First-principles data

Calculations on orthorhombic Y2Ni2In (Cmmm) with r2SCAN+rVV10 yield a density of 6.78 g/cm³, an energy above competing phases of -30 meV/atom, a cohesive energy of 4.76 eV/atom and a states at Fermi level of 0.52 per eV per atom.
With r2SCAN+rVV10, we obtain for orthorhombic TlBi3O4Cl2 (Amm2) a density of 8.21 g/cm³, an energy above competing phases of 0 meV/atom and a cohesive energy of 3.78 eV/atom.
With r²SCAN, we obtain for orthorhombic InAl2N3 (Cmc2_1) a density of 4.92 g/cm³, an energy above competing phases of 8 meV/atom and a cohesive energy of 5.10 eV/atom.
With r²SCAN, we obtain for tetragonal ferrous aluminate (I4_1/amd) a density of 4.29 g/cm³, an energy above competing phases of 49 meV/atom and a cohesive energy of 6.04 eV/atom. As measured, FeAl2O4 (hercynite, Fd-3m) has a density of 4.3 g/cm³.
Calculations on orthorhombic Ga3SiCN3 (Pmn2_1) with r²SCAN yield a density of 5.47 g/cm³, an energy above competing phases of 70 meV/atom and a cohesive energy of 4.97 eV/atom.
With r²SCAN, we obtain for orthorhombic BaCu2Ge (Pmmn) a density of 6.42 g/cm³, an energy above competing phases of 60 meV/atom, a cohesive energy of 3.73 eV/atom and a states at Fermi level of 0.25 per eV per atom.
Calculations on rhombohedral Nb2CBi2 (R-3m) with r²SCAN yield a density of 9.51 g/cm³, a cohesive energy of 5.33 eV/atom and a states at Fermi level of 0.45 per eV per atom.
With r2SCAN+U, we obtain for alpha-gadolinium molybdate a density of 5.63 g/cm³ and an energy above competing phases of -20 meV/atom. In experiments on Gd2Mo3O12 (phase not stated), the density is 4.58 g/cm³ (single crystal).
With r²SCAN, we obtain for orthorhombic BaSr11Cu12Sc12Se36 (Imm2) a density of 5.30 g/cm³, an energy above competing phases of 1 meV/atom and a cohesive energy of 4.58 eV/atom.
With r²SCAN, we obtain for YRu2Si2 (I4/mmm) a density of 6.97 g/cm³, an energy above competing phases of -171 meV/atom, a cohesive energy of 6.18 eV/atom and a states at Fermi level of 0.42 per eV per atom.
Calculations on Cu3(AsO4)2 (P-1) with r²SCAN yield a density of 5.04 g/cm³, an energy above competing phases of -19 meV/atom and a cohesive energy of 4.17 eV/atom. Measurements on Cu3(AsO4)2 (monoclinic, P21/c) find a density of 5.16 g/cm³.
Calculations on cubic Pr4RuHg (F-43m) with r2SCAN+rVV10 yield a density of 8.47 g/cm³, an energy above competing phases of -19 meV/atom and a states at Fermi level of 0.85 per eV per atom.